Computed values

1. CaGe2VO7 (space group C2): r2SCAN+U valence-band effective DOS at 300 K 1.4e+21 cm⁻³, E(VB) − E(VB−1) in the spin channel of the valence-band maximum 1.06 eV, energy distance to the opposite-spin VBM 1.15 eV
2. Sr2GeTe2S2 (space group P21/m, #11): r2SCAN+rVV10 C46 -2.0 GPa
3. DyNiGe (space group Pnma, #62): r2SCAN meta-GGA (remark: 4f levels left out) calculated band-gap energy 0.0 eV
4. ZrCu3Ga (space group P21/m, #11): r2SCAN meta-GGA ρλ along the worst axis 25.0 ×10⁻¹⁶ Ω m²
5. Ti6VTe2 (space group P-62m, #189): r2SCAN meta-GGA electronic density of states at the Fermi level N(E_F) 0.59 per eV per atom
6. BiInF4 (space group I41/amd, #141): r2SCAN meta-GGA mean Bader atomic volume of bismuth 17.3 Å^3, mean Bader atomic volume of indium 26.3 Å^3, mean Bader atomic volume of fluorine 14.8 Å^3
7. PbCuP2O7 (space group P21/c): r2SCAN meta-GGA V/N 13 A^3/atom
8. Ba7Sr5Mo4N16 (space group P21, #4): r2SCAN meta-GGA VB1–VB2 splitting 0.00 eV
9. Ba2CaBi2CuF14 (space group C2/c, #15): r2SCAN+U Ba-site V_zz -8.19 ×10²¹ V/m², electric field gradient asymmetry η at the barium nucleus 0.19, Ba quadrupolar coupling constant C_Q (absolute value) 46.7 MHz, highest zero-field quadrupole resonance frequency of the Ba nuclei 23.5 MHz, Ca-site V_zz -2.62 ×10²¹ V/m², electric field gradient asymmetry η at the calcium nucleus 0.37
10. NpOF3 (space group C2/m, #12): r2SCAN+rVV10 total magnetic moment per atom 0.4 μB per atom
11. K5U2O4F9 (space group C2/c, #15): r2SCAN meta-GGA electron effective mass for density of states calculations 49 m_0, electron effective density of states (Nc) at 300 K 8.7e+21 cm⁻³, energy difference between the first and second conduction bands 0.00 eV, m*_DOS,h 19 m_0, valence-band effective DOS at 300 K 2.1e+21 cm⁻³, VB1–VB2 splitting 0.00 eV
12. La2Ir2In3 (space group C2/m, #12): r2SCAN meta-GGA mean Bader atomic volume of lanthanum 22.5 Å^3, mean Bader atomic volume of iridium 26.3 Å^3, mean Bader atomic volume of indium 22.2 Å^3
13. Rh4IrIn5 (space group P4/mmm, #123): r2SCAN meta-GGA plasma frequency ω_p 5.16 eV, √⟨v_F²⟩ 7.62 ×10⁵ m/s, interconnect figure of merit ρλ 15.3 ×10⁻¹⁶ Ω m², lowest plasma frequency ω_p 4.74 eV, maximum Drude plasma frequency 5.90 eV, electrical resistivity times electron mean free path (ρ·λ) for transport along the best axis 10.4 ×10⁻¹⁶ Ω m²
14. BaBiAs (space group P21/m, #11): r2SCAN+rVV10 shear modulus of elasticity 18.1 GPa, Young's modulus 46.2 GPa, lateral contraction ratio ν 0.28, ρ_calc 6.92 g cm⁻³, bulk modulus 33.7 GPa, universal anisotropy 0.85
15. Ca2Pd4Ge3 (space group Cmce, #64): r2SCAN meta-GGA Ca-site V_zz 1.03 ×10²¹ V/m², electric field gradient asymmetry η at the calcium nucleus 0.20, Ca quadrupolar coupling constant C_Q (absolute value) 1.02 MHz, highest zero-field quadrupole resonance frequency of the Ca nuclei 0.217 MHz
16. MgCr4O8 (space group R-3m, #166): r2SCAN+U magnetization 0.17 T, spin polarization at E_F 26 %
17. Ba2Ag2F7 (space group C2/m, #12): r2SCAN meta-GGA shear modulus of elasticity 15.1 GPa, Young's modulus 41.1 GPa, lateral contraction ratio ν 0.36, ρ_calc 5.49 g cm⁻³, bulk modulus 39.2 GPa, universal anisotropy 4.1
18. Mn2RhPt (space group P4/mmm): r2SCAN meta-GGA 450 nm reflectance 65 %, 550 nm reflectance 64 %, 633 nm reflectance 61 %, 650 nm reflectance 60 %
19. Tl3MnAl2Te6 (space group C2/m, #12): r2SCAN+rVV10 electronic density of states N(E_F) with SO coupling 0.29 per eV per atom
20. NaMgSbCl6 (space group P-31c, #163): r2SCAN+rVV10 Mg quadrupolar coupling constant C_Q (absolute value) 0.095 MHz, highest zero-field quadrupole resonance frequency of the Mg nuclei 0.028 MHz, Sb-site V_zz 1.23 ×10²¹ V/m², electric field gradient asymmetry η at the antimony nucleus 0.00, Sb quadrupolar coupling constant C_Q (absolute value) 16.2 MHz, highest zero-field quadrupole resonance frequency of the Sb nuclei 4.86 MHz
21. ScNi6Ga6 (space group Immm): r2SCAN meta-GGA Sc-site V_zz -1.86 ×10²¹ V/m², electric field gradient asymmetry η at the scandium nucleus 0.18, Sc quadrupolar coupling constant C_Q (absolute value) 9.91 MHz, highest zero-field quadrupole resonance frequency of the Sc nuclei 2.12 MHz
22. Ti2Sb (space group I4/mmm, #139), Mössbauer hyperfine parameters of 121Sb: r2SCAN meta-GGA isomeric shift of Sb referred to InSb 2.36 mm/s
23. Ta2Ga3Al4 (space group C2/m, #12): r2SCAN meta-GGA E_f -0.2 eV/atom
24. Fe4ZnGa11 (space group P2/m, #10): r2SCAN meta-GGA 3d-projected electron count per Fe site in the occupied bands 7.0, centre of gravity of the occupied Fe 3d states with respect to the top of the valence band -1.92 eV, 3d-projected electron count per Zn site in the occupied bands 9.9, centre of gravity of the occupied Zn 3d states with respect to the top of the valence band -7.47 eV, 4s-projected electron count per Ga site in the occupied bands 1.2, centre of gravity of the occupied Ga 4s states with respect to the top of the valence band -6.28 eV